Simulation summary

Compound & Space group & Functional & Result & expt. \\
\hline
KNa2VO4 & I-42m & HSE06 & calculated band gap 5.55 eV & - \\
Ir$_{2}$InB$_{2}$ & I4/mmm & r²SCAN & density 13.70 g/cm³; energy above competing phases 15 meV/atom; cohesive energy 6.02 eV/atom; states at Fermi level 0.35 per eV per atom & - \\
aluminum nitride (AlN) & - & r²SCAN & calculated band gap 4.93 eV & band gap = 6.2 eV (2H, direct) \\
BaN & C2/m & r²SCAN & resistivity at 300 K of a square wire 8 nm wide in r2SCAN, with any correction for spin-orbit coupling 53.2 μΩ cm; Drude lifetime of the electrons at 300 K in r2SCAN, with any correction for spin-orbit coupling 8.0 fs; phonon-limited resistivity at 77 K by Ziman's formula in r2SCAN, with any correction for spin-orbit coupling 12.59 μΩ cm; plasma energy in r2SCAN, with any correction for spin-orbit coupling 2.87 eV; rise of the phonon-limited resistivity with temperature at 300 K in r2SCAN, with any correction for spin-orbit coupling 0.378 % per K; ratio of the highest to the lowest resistivity by direction 7.58 & - \\